First-principles data

Mo3Ge2Si4 in I4/mmm, (001) surface plane, 11.9 Å slab | r2SCAN meta-GGA | nearest-neighbor distance averaged over all atoms: 2.559 Å | film thickness (nucleus to nucleus): 10.40 Å | smallest interatomic separation: 2.475 Å
NpYH4 in P4/mmm | HSE06 hybrid DFT (remark: doubtful: the cells may be in different spin or electronic states, so their differences needn't come from the stated change) | net magnetic moment μ: 0.6 μ_B/atom
cubic perovskite MoBaO3 in Pm-3m, Cd substitutional on Mo, site fraction 1/8 | EV93 | mean density of states in a window of roughly ±0.4 eV centred on EF: 0.380 states/eV per atom
Sc2AgGa in P4/mmm, (110) surface, 7.0 Å film | HSE06 hybrid DFT (remark: doubtful: it includes the strain energy of another functional's geometry) | surface energy: 1.3 J m⁻²
SnPb3Se3Te in Amm2, neutral Te vacancy defect, 32-atom host supercell | HSE06 hybrid DFT | theoretical HOMO-LUMO gap: 0.056 eV
GaSb in R-3m | DFT-LDA | theoretical HOMO-LUMO gap: 0.000 eV
wurtzite indium mononitride in P63mc, (10-10) surface plane, 12.3 Å slab | DFT-LDA | electron affinity: 5.3 eV [observed: InN (P63mc): electron affinity 5.8 eV (approximate value)]
Al7InPAs7 in Cm, neutral Al vacancy defect (site 1 of 5), 32-atom host supercell, chemical potentials taken from the elemental phases | PET-OMAD-S (machine-learned potential) | energy of formation: 3.7 eV